Calculated properties

With r²SCAN, we obtain for A15 Nb3Si (Pm-3n) a nearest neighbours (Nb–Nb) of 2.55 Å and a nearest neighbours (Nb–Si) of 2.85 Å.